Computed values

Calculations on Mo₂B (001) [I4/mcm] deposited on Si (110) [Fd3̄m], lattice match 2 with r2SCAN+rVV10 with HSE06 band edges (remark: this method failed a lab check: a barrier's change between two metals on one substrate) yield a barrier height Φ_Bn of 0.691 eV and a barrier height Φ_Bp of 0.424 eV.
With r2SCAN+rVV10 with HSE06 band edges, we obtain for MoO₂ (101̄) [P2₁/c] deposited on SnSe (100) [Pnma], lattice match 2 (remark: this method failed a lab check: a barrier's change between two metals on one substrate) a barrier height Φ_Bn of 0.996 eV and a barrier height Φ_Bp of -0.0135 eV.
Calculations on Co (0001) [P6₃/mmc] deposited on SrCO₃ (100) [Pnma] with r2SCAN+rVV10 with HSE06 band edges (remark: this method failed a lab check: a barrier's change between two metals on one substrate) yield a barrier height Φ_Bn of 2.71 eV and a barrier height Φ_Bp of 3.70 eV.
Calculations on Fm-3m TiC(100) on Pm-3m BaSnO3(100), fit 2 with r2SCAN+rVV10 with HSE06 band edges (remark: this method failed a lab check: a barrier's change between two metals on one substrate) yield a barrier height Φ_Bn of -0.208 eV and a barrier height Φ_Bp of 2.79 eV.